At the PBEsol level, AuC₆ (space group P6/mmm, hexagonal) shows a formation energy of 0.41 eV per atom.
According to LAK, RhCoAl₂ (space group P4/mmm, tetragonal) (remark: doubtful: it includes the strain energy of another functional's geometry) has a formation energy of -0.74 eV per atom.
According to LDA, ordered HTa₀.₅Nb₀.₅O₃ (space group R3, rhombohedral) (remark: doubtful: it includes the strain energy of another functional's geometry) has a formation energy of -2.33 eV per atom.
According to PBEsol, Ba₂SrTi₃O₉ (space group Cmm2, orthorhombic) has a formation energy of -3.24 eV per atom.
In experiments on PbTe (Fm-3m), the formation enthalpy is -68.6 kJ/mol (altaite, 298.15 K). According to RPBE, rock-salt PbTe (space group Fm-3m) has a formation energy of -0.43 eV per atom.
According to PET-OMat-S (machine-learned potential), W₂CoGa (space group Fm3̄m, cubic) has a formation energy of 0.38 eV per atom.
At the PBE level, SrAl2HfO6 (space group R32) shows a formation energy of -3.00 eV per atom.
According to PBE+U, Cs₂RbCo₃F₉ (space group P6₃/mmc, hexagonal) has a formation energy of -2.63 eV per atom.